{"compound": "tetragonal BaAl2Te4 (100)/zircon-type HfSiO4 (101)", "method": "r2SCAN+rVV10", "work of separation [J/m²]": 0.635, "shortest distance across [Å]": 2.65, "interface dipole [eV]": 1.37}
{"compound": "cubic FeCo (110)/hexagonal PtSn (10-10)", "method": "r2SCAN+rVV10", "work of separation [J/m²]": 2.72, "shortest distance across [Å]": 2.49, "contact potential [eV]": 0.481}
{"compound": "bcc Na (110)/rhombohedral RbDyO2 (0001)", "method": "r2SCAN+rVV10", "remark": "this method failed a lab check: work of separation", "work of separation [J/m²]": 0.117}
{"compound": "tetragonal ZrS (001)/fcc Au (111)", "method": "r2SCAN+rVV10", "work of separation [J/m²]": 1.07, "shortest distance across [Å]": 2.72, "contact potential [eV]": -1.93}
{"compound": "I41/a SrAu2O4(100) on P42/nmc HfO2(101)", "method": "r2SCAN+rVV10", "work of separation [J/m²]": 2.21, "shortest distance across [Å]": 1.94, "interface dipole [eV]": -0.496}
{"compound": "cubic LaSb (100)/cubic TiC (100)", "method": "r2SCAN+rVV10", "work of separation [J/m²]": 1.11, "shortest distance across [Å]": 2.25, "contact potential [eV]": -0.695}
{"compound": "cubic LuMg (111)/trigonal La2O3 (0001)", "method": "r2SCAN+rVV10", "remark": "this method failed a lab check: work of separation", "work of separation [J/m²]": 1.53}
{"compound": "tetragonal Sn (100)/cubic InP (110)", "method": "r2SCAN+rVV10", "remark": "this method failed a lab check: work of separation", "work of separation [J/m²]": 0.785}
{"compound": "Pnna BiNbO4(010) on P31c Si3N4(10-10)", "method": "r2SCAN+rVV10", "work of separation [J/m²]": 1.76, "shortest distance across [Å]": 1.61, "interface dipole [eV]": -1.65}
{"compound": "cubic Cu3Au (100)/cubic SrO (100)", "method": "r2SCAN+rVV10", "remark": "this method failed a lab check: work of separation", "work of separation [J/m²]": 0.971}
{"compound": "P63/mmc Zr3Al3C5(0001) on Fm-3m CrN(100)", "method": "r2SCAN+rVV10", "remark": "this method failed a lab check: work of separation", "work of separation [J/m²]": 2.72}
{"compound": "R-3c InBO3(10-11) on R-3c TeO3(01-12)", "method": "r2SCAN+rVV10", "work of separation [J/m²]": 1.75, "shortest distance across [Å]": 1.91, "interface dipole [eV]": -1.12}
{"compound": "Pm-3m ScPt(110) on Fm-3m CaO(100)", "method": "r2SCAN+rVV10", "remark": "this method failed a lab check: work of separation", "work of separation [J/m²]": 0.961}
{"compound": "cubic RuGe (100)/tetragonal ZnP2 (001)", "method": "r2SCAN+rVV10", "work of separation [J/m²]": 1.84, "shortest distance across [Å]": 2.20, "interface dipole [eV]": 0.491}
{"compound": "B2 ErMg (110)/rhombohedral GeTe (11-20)", "method": "r2SCAN+rVV10", "remark": "this method failed a lab check: work of separation", "work of separation [J/m²]": 1.99}
{"compound": "rhombohedral SrZrN2 (10-14)/SnSe (010) (Cmcm)", "method": "r2SCAN+rVV10", "work of separation [J/m²]": 0.793, "shortest distance across [Å]": 2.12, "interface dipole [eV]": -1.28}
{"compound": "hexagonal Nb4AlC3 (0001)/cubic SiGe (110)", "method": "r2SCAN+rVV10", "remark": "this method failed a lab check: work of separation", "work of separation [J/m²]": 3.68}
{"compound": "Fm-3m KCl(100) on Pm-3m Na3OCl(100)", "method": "r2SCAN+rVV10", "work of separation [J/m²]": 0.724, "shortest distance across [Å]": 2.55, "interface dipole [eV]": -0.681}
{"compound": "hexagonal InN (10-10)/orthorhombic LaInO3 (110)", "method": "r2SCAN+rVV10", "work of separation [J/m²]": 1.81, "shortest distance across [Å]": 2.08, "interface dipole [eV]": 0.473}
{"compound": "chalcopyrite AgAlTe2 (110)/orthorhombic Zn2SnO4 (010) [spinel (110)]", "method": "r2SCAN+rVV10", "work of separation [J/m²]": 1.64, "shortest distance across [Å]": 1.73, "interface dipole [eV]": 0.410}
{"compound": "cubic Pd3Sn (111)/cubic SrTe (100)", "method": "r2SCAN+rVV10", "remark": "this method failed a lab check: work of separation", "work of separation [J/m²]": 1.01}
{"compound": "P63/mmc GaSe(0001) on Pnma TlAgTe(001)", "method": "r2SCAN+rVV10", "work of separation [J/m²]": 0.243, "shortest distance across [Å]": 3.42, "interface dipole [eV]": 0.0285}
{"compound": "tetragonal Nb3Si2 (100)/fcc Au (111)", "method": "r2SCAN+rVV10", "work of separation [J/m²]": 3.26, "shortest distance across [Å]": 2.44, "contact potential [eV]": -1.82}
{"compound": "cubic YSe (100)/bcc W (110), fit 3", "method": "r2SCAN+rVV10", "work of separation [J/m²]": 2.15, "shortest distance across [Å]": 2.69, "contact potential [eV]": -2.36}